First-principles data

We ran r2SCAN meta-GGA on Ag1 Au5 Mg6 [Cmmm] and found that its bare conduction-electron plasma energy E_p is 8.14 eV, its unscreened plasma energy (minimum over polarisation directions) is 8.00 eV, its lowest bulk plasmon energy is 7.79 eV, its negative of the ratio of the real to the imaginary part of the permittivity at 633 nm is 2.0, its percentage of solar radiation absorbed by an opaque slab is 14 % and its visible light transmission (VLT) through a 10 nm film is 23 %.
We ran HSE06 hybrid DFT on Cs1 F6 Mo1 Sn1 [Imma] and found that its calculated band gap is 3.39 eV.
When Pd3 Pt1 Zn4 [Pmmm] is calculated with r2SCAN meta-GGA, the bare conduction-electron plasma energy E_p is 6.82 eV, the unscreened plasma energy (minimum over polarisation directions) is 5.99 eV, the lowest bulk plasmon energy is 18.15 eV, the negative of the ratio of the real to the imaginary part of the permittivity at 633 nm is 0.62, the percentage of solar radiation absorbed by an opaque slab is 31 % and the visible light transmission (VLT) through a 10 nm film is 38 %.
When Al7 Cu16 Zr6 [Fm-3m] is calculated with r2SCAN meta-GGA, the G is 84.8 GPa, the Young's modulus of elasticity is 212 GPa, the Poisson's ratio σ is 0.25, the ρ is 6.97 g/cm³, the bulk modulus is 142 GPa and the universal anisotropic index is 0.04.
We ran r2SCAN meta-GGA on CaAlIrO6 [P-31c] and found that its largest sphere-integrated spin magnetisation is 0.68 μB.
We ran HSE06 hybrid DFT on As2 Ba1 Ca2 [P-3m1] and found that its calculated band gap is 2.04 eV.
We ran r2SCAN meta-GGA on Ni2Rh3Ir [P4/mmm] and found that its PDOS(E_F) of nickel 3d orbitals per eV per atom of Ni is 1.02, its PDOS(E_F) of rhodium 4d orbitals per eV per atom of Rh is 0.92 and its PDOS(E_F) of iridium 5d orbitals per eV per atom of Ir is 0.96.
We ran r2SCAN meta-GGA on Mg2Ir5SnSi2 [P4/mbm] and found that its total DOS at the Fermi energy calculated with SOC is 0.25 per eV per atom.